Simulation summary

brownmillerite Sr₂In₂O₅, -0.8% equibiaxial strain in (100)
functional: SevenNet-l3i5 (machine-learned potential)
strain energy per atom: 0.957 meV per atom
avg. in-plane stress (+ = tension): -1.191 GPa

BaMn2Ge2 (space group I4/mmm), +2% biaxial strain in the (001) plane
functional: PBEsol
strain energy per atom: 4.653 meV per atom
avg. in-plane stress (+ = tension): 1.896 GPa

trigonal Al5 Cu1 Ir1 Ti1 (space group #156), +3% equibiaxial strain in (0001)
functional: PET-OMAD-S (machine-learned potential)
strain energy per atom: 20.51 meV per atom
avg. in-plane stress (+ = tension): 6.958 GPa

rhombohedral Ag3 As2 Na3 (space group #166), ε = +3.6% along [11̄00], all other strain components zero
functional: PET-OMAD-S (machine-learned potential)
strain energy per atom: 4.910 meV per atom
uniaxial stress σ (positive in tension): 1.807 GPa

trigonal Cu1 Li14 Mn1 O9 (space group #143), biaxially strained by +3% in the (0001) plane, cell otherwise fixed
functional: SevenNet-0 (machine-learned potential)
strain energy per atom: 7.664 meV per atom
avg. in-plane stress (+ = tension): 4.097 GPa

monoclinic Ag5 La1 Se4 (space group #12), -1.6% equibiaxial strain in (100)
functional: MACE-MPA-0 (machine-learned potential)
strain energy per atom: 2.148 meV per atom
avg. in-plane stress (+ = tension): -0.862 GPa

cristobalite-type germanium(IV) oxide (space group #92), ε = -2.4% along [110], all other strain components zero
functional: PBEsol
strain energy per atom: 0.903 meV per atom
uniaxial stress σ (positive in tension): -0.803 GPa

Mg2CdZnTe4 (space group Cm), -0.5% uniaxial strain along [001]
functional: MACE-MPA-0 (machine-learned potential)
strain energy per atom: 0.097 meV per atom
uniaxial stress σ (positive in tension): -0.187 GPa

InAl5As3P3 (space group P3m1), -0.75% uniaxial strain along [11-20]
functional: SevenNet-l3i5 (machine-learned potential)
strain energy per atom: 0.360 meV per atom
uniaxial stress σ (positive in tension): -0.673 GPa

tetragonal Mo3 Nb1 Ta2 (space group #139), -2.25% equibiaxial strain in (001)
functional: MACE-MPA-0 (machine-learned potential)
strain energy per atom: 29.55 meV per atom
avg. in-plane stress (+ = tension): -12.72 GPa

tetragonal Ge1 O4 Si1 (space group #109), -1.5% equibiaxial strain in (001)
functional: PBEsol
strain energy per atom: 5.487 meV per atom
avg. in-plane stress (+ = tension): -6.980 GPa

orthorhombic Bi5 In1 Sr2 (space group #65), +2.25% [100]/[010] shear strain
functional: PET-OMat-S (machine-learned potential)
strain energy per atom: 0.776 meV per atom
shear stress: 0.345 GPa

phi-AgIn2 (space group I4/mcm), +1% uniaxial strain along [110]
functional: r2SCAN
remark: doubtful: the k-mesh, or the interpolation on it, may be too coarse
strain energy per atom: -0.028 meV per atom
uniaxial stress σ (positive in tension): 0.094 GPa

tetragonal titanium orthosilicate (TiSiO₄) (space group #88), ε = +4.5% along [110], all other strain components zero
functional: r2SCAN
strain energy per atom: 23.57 meV per atom
uniaxial stress σ (positive in tension): 18.78 GPa

Hg5Se4Te (space group R3m), +1.5% biaxial strain in the (0001) plane
functional: r2SCAN
strain energy per atom: 3.316 meV per atom
avg. in-plane stress (+ = tension): 1.162 GPa

rhombohedral Hg5 S1 Se1 Te3 (space group #160), +0.8% equibiaxial strain in (0001)
functional: Stillinger-Weber (force field)
strain energy per atom: 0.948 meV per atom
avg. in-plane stress (+ = tension): 0.617 GPa